Simulation summary

According to transition-state theory on optB88-vdW//r²SCAN+rVV10 (no better than guessing on published processes), the initial uptake of HfCl4 after the inhibitor trimethoxy(propyl)silane (100 Pa; a layer with a one-molecule gap in each cell wherever it stays) on W(110) (bare) against a-Si3N4 terminated by NH2 at 4.3 per nm² and NH at 4.3 per nm² (at 10 Pa precursor) (remark: r2SCAN+rVV10 missed its lab check on sticking probabilities; first steps on ideal surfaces, not a film's selectivity; one patch of a glass that a learned potential made; the slab has a lower form; this approach missed its lab check on selectivity) has a log10 of the ratio of the uptake rate on W(110) to that on Si3N4 at 150 °C of 0.0.